Simulation summary

| compound | symmetry | system | theory | remark | net spin moment of the cell [μB] | largest spin moment on one atom [μB] |
|---|---|---|---|---|---|---|
| monoclinic CrFe$_{2}$O$_{5}$ | No. 15 | neutral O vacancy (VO) (next to 1 Cr and 3 Fe), 48-site supercell | hybrid DFT (HSE06) | doubtful: the cells may be in different spin or electronic states, so their differences needn't come from the stated change | 2 | 2.605 |
| NaICl2 | R-3m | neutral I-on-Na antisite, 28-atom cell | DFT (PBEsol) | - | 1.999 | 0.711 |
| MgV2O6 | C2/m | Zn substituting for V, 1 in 6 | DD-r2SCANH | doubtful: the run may have ended in a false, metastable or unconverged electronic or spin state | 1 | 1.490 |
| MgVO3 | Cmcm | Ta substituting for V, 1 in 6 | DFT (PBEsol) | - | 4 | 0.748 |